{"compound": "WCrLa₄O₁₂", "space_group": "Amm2", "method": "optB88-vdW", "remark": "doubtful: it includes the strain energy of another functional's geometry", "ΔE_mix vs. I4̄2m La₂CrO₆ and I4̄2m La₂WO₆ [meV/atom]": 6.270}